At the PBEsol level, orthorhombic InNi4La (Cmmm) shows an optical reflectivity at a wavelength of 589 nm of 62.93 %, a RI at 589 nm of 2.263, an imaginary part of the refractive index at 589 nm of 3.711, a RI at 193 nm of 1.201 and an imaginary part of the refractive index at 193 nm of 1.594.

According to AM05, cubic Zn5Au (F-43m) has an optical reflectivity at a wavelength of 589 nm of 76.67 %, a RI at 589 nm of 3.133, a RI at 193 nm of 0.648 and an imaginary part of the refractive index at 193 nm of 1.852.

At the r²SCAN+rVV10 level, rhombohedral Ir3MnO8 (R-3m) (remark: doubtful) shows an optical reflectivity at a wavelength of 589 nm of 18.41 %, a RI at 589 nm of 1.932, an imaginary part of the refractive index at 589 nm of 0.935, a RI at 193 nm of 2.192 and an imaginary part of the refractive index at 193 nm of 1.490.

At the PBEsol level, hexagonal Zr4AgC2Bi (P-6m2) shows an optical reflectivity at a wavelength of 589 nm of 49.57 %, a RI at 589 nm of 2.811, an imaginary part of the refractive index at 589 nm of 2.788, a RI at 193 nm of 1.847 and an imaginary part of the refractive index at 193 nm of 2.331.